First-principles data

- isolated neutral Se–Hg atom pair, head-on impact, CM-frame energies, lowest electronic state obtained: scalar-relativistic Hartree-Fock (remark: not checked against measurements) distance of closest approach r0 at E = 1 eV 2.229 Å, distance of closest approach r0 at E = 3 eV 1.993 Å, distance of closest approach r0 at E = 10 eV 1.714 Å, distance of closest approach r0 at E = 30 eV 1.459 Å, distance of closest approach r0 at E = 100 eV 1.181 Å, distance of closest approach r0 at E = 300 eV 0.944 Å
- the aqueous cleavage of the Ge-Si bond of Ge(SiH3)2(OH)-SiH3 (a cluster model of SiGe) by HF2⁻, 3 further explicit waters, etchant at 1 mol/L, direct path with no adduct: PBE0-D3(BJ)/SMD//B3LYP-D4 (remark: this method missed its lab check; a structure keeps a stray imaginary mode) Gibbs free energy of the transition state (Ge–F formation, Ge–Si cleavage, 2 H transfers) relative to the separated reactants at 25 °C 153.1 kJ/mol
- dissociative attachment of a free electron to an isolated BiH molecule producing Bi and H⁻: CCSD(T)//ωB97X-D3(BJ) (remark: not checked against measurements) 0 K thermochemical limit for the reaction 1.39 eV
- fluorine-terminated (110) face of rutile TiO2 with 5.2 bridging and 5.2 singly coordinated F per nm², etch step *TiF + *O + HF(g) + HF(g) → *TiF-F + *O-H + HF(g) (HF splitting its H-F bond over TiF and O, with a second HF as the proton's relay), cell area 1.15 nm²: r2SCAN+rVV10 (remark: not checked against measurements; sensitive to the slab's thickness; the surface is metastable, as it has a lower form) combined adsorption energy of the two reactant molecules before reaction (negative = exothermic) -0.74 eV, overall reaction energy, separated reactants to separated products 0.62 eV, ΔE from separated reactants to adsorbed products, prior to desorption 0.21 eV
- amorphous In-Ga-Zn oxide (In:Ga:Zn = 1:3:2), O atom (bonded to 2 In and 1 Zn; to 2 In and 2 Zn without the defect; 3.47 Å from the defect) at interstitial H (charge -1; as a hydroxyl; nearest metals Ga at 2.4 Å, Zn at 2.5 Å, Zn at 2.5 Å, Zn at 2.7 Å and Ga at 2.7 Å): LAK on r2SCAN geometries (remark: such values missed their lab check; a learned potential made the glass; metals trap two of the electrons, and in HSE06 such forms are almost never as stable as charge +1; includes a lasting rearrangement of the glass) ¹⁷O quadrupolar coupling constant C_Q 3.76 MHz
- (0001)-oriented β-Si3N4 with surface concentrations of 6.0 × 10¹⁴ NH2/cm² and 6.0 × 10¹⁴ NH/cm², C atom (in C12H30HfN3; bonded to 3 H and C; one of 6 alike) of the adsorbed product of the step N-H* + Hf(NEt2)4 → N-Hf(NEt2)3* + HNEt2, θ = 0.67 nm⁻²: r2SCAN ΔSCF on r2SCAN+rVV10 geometries (remark: not checked against measurements; the product may have lower forms) core-level C 1s binding-energy shift (relative to C bonded to 3 H and C in gaseous Hf(NEt2)4) -1.12 eV, initial-state part of the C 1s shift (relative to C bonded to 3 H and C in gaseous Hf(NEt2)4) -0.48 eV, final-state (screening) part of the C 1s shift (relative to C bonded to 3 H and C in gaseous Hf(NEt2)4) -0.64 eV
- gas-phase dissociative electron attachment e⁻ + nBuNH2 → CH3CH2CH2CH2NH + H⁻, parent molecule: butylamine: r2SCAN-D4//ωB97X-D3(BJ) (remark: not checked against measurements) 0 K thermochemical limit for the reaction 3.29 eV
- CH3CHCH3* on Co/Si-terminated CoSi(100): rev-vdW-DF2 Bader net charge Q_ads -0.60 e, ΔΦ_ads at an area of 1.17 nm² per adsorbate -0.31 eV, highest harmonic vibrational frequency of the adsorbate 3004 1/cm